Simulation summary

crystal; space group; system; functional; remark; lowest zone-center optical phonon frequency (negative if imaginary) [cm-1]
C4H10N2S4; #14; -; r²SCAN+D3(BJ); -; 44.38
AlZr2O; #194; -; MACE-MPA-0 (machine-learned potential); doubtful: it relaxed to a cell whose proportions differ from the given one's by over 8%; 72.90
BaZrIrAl; F-43m; -; WC; -; 92.89
Ir3PuB2; #191; +0.8% biaxial strain in the (0001) plane; DFT (PBEsol); -; 85.87
In3Cu2Co; #164; -; DFT (PBEsol); -; 71.08
NiPtGeSi; #99; -; PET-OMat-S (machine-learned potential); -; 114.7
AgNb2; #129; -; SevenNet-l3i5 (machine-learned potential); -; 80.77
ZrPbS3; #221; -; MACE-MPA-0 (machine-learned potential); -; -112.0
Fe3Se4; #227; -; SevenNet-0 (machine-learned potential); not the ground state; 38.83
TaHfSi3C5; #8; -; SevenNet-l3i5 (machine-learned potential); -; 78.23
Re3Ge; #223; -; DFT (PBEsol); -; -64.48
CoZr2N2; #139; -; MACE-MPA-0 (machine-learned potential); -; 120.9
CoVSi; #166; -; SevenNet-l3i5 (machine-learned potential); -; 116.0
Ni6FeSb; #123; -; PET-OMat-S (machine-learned potential); -; 112.6
AgInCa2Te4; #10; -; PET-MAD-S 1.6 (machine-learned potential); -; 32.22
CuPt3Si6; #166; -; MACE-MPA-0 (machine-learned potential); -; 20.71